Calculated properties

BaMo$_{2}$O$_{4}$(PO$_{4}$)$_{2}$ [P2$_{1}$/c, no. 14]
functional: r2SCAN
shear modulus: 38.2 GPa
E-modulus: 95.3 GPa
Poisson ratio (ν): 0.25
ρ: 4.22 g/cm^3
bulk modulus −V(∂P/∂V): 58.5 GPa
universal elastic anisotropy index: 1.5

ZrCo$_{4}$Rh [F$\bar{4}$3m, no. 216]
functional: r2SCAN
zirconium electric field gradient (V$_{zz}$): 0.00 ×10²¹ V/m²
cobalt electric field gradient (V$_{zz}$): -4.20 ×10²¹ V/m²
electric field gradient asymmetry η at the cobalt nucleus: 0.00
abs(C$_{Q}$) for Co: 42.6 MHz
max. NQR freq. (Co): 9.13 MHz
rhodium electric field gradient (V$_{zz}$): 0.00 ×10²¹ V/m²

Ca$_{3}$Cu$_{2}$Ni(PO$_{4}$)$_{4}$ [P2$_{1}$, no. 4]
functional: r2SCAN+U
magnetization M: 0.1 μB/atom

ordered Cd$_{0.5}$Zn$_{0.5}$S [Pmn2$_{1}$, no. 31]
functional: HSE06
calculated bandgap: 2.6 eV

Sr$_{2}$ZnH$_{6}$ [P$\bar{3}$m1, no. 164]
functional: r2SCAN
average volume of strontium atoms by Bader partitioning: 17.8 Å³
average volume of zinc atoms by Bader partitioning: 11.9 Å³
average volume of hydrogen atoms by Bader partitioning: 9.2 Å³

SrAu$_{10}$Ge$_{2}$ [Fmmm, no. 69]
functional: r2SCAN
CIELAB lightness L*: 87
color coordinate a*: -1
b* value: 9
C*: 9

BaAuAl [P4/nmm, no. 129]
functional: r2SCAN
abs(C$_{Q}$) for Al: 2.40 MHz
max. NQR freq. (Al): 0.719 MHz

Ta$_{3}$V$_{3}$Rh$_{2}$ [R32, no. 155]
functional: r2SCAN
ε$_{2}$ at 3 eV excluding the intraband (Drude) term: 14
ε$_{2}$ at 5 eV excluding the intraband (Drude) term: 13

Mg4InSn5 [P4/mmm]
functional: r2SCAN
free-carrier plasma energy without interband screening: 8.01 eV
lowest of the three principal unscreened plasma energies: 5.68 eV
lowest plasmon excitation energy: 12.62 eV
negative of the ratio of the real to the imaginary part of the permittivity at 633 nm: 0.87
solar absorptance at zero transmittance: 17 %
visible light transmittance of a 10 nm film: 15 %

C$_{12}$H$_{10}$N$_{4}$O$_{2}$ [P2$_{1}$/c, no. 14]
functional: r2SCAN+rVV10 shifted to the HSE06 gap
principal refractive index at 589 nm (9° from a): 1.71
refractive index at 589 nm nearly normal to the ab plane: 1.98
b-axis refractive index at 589 nm: 2.11

CrSnF$_{5}$ [Immm, no. 71]
functional: r2SCAN+U
calculated bandgap: 2.6 eV

Ti$_{5}$Ir$_{6}$Ga [Immm, no. 71]
functional: r2SCAN
magnetization M: 0.0 μB/atom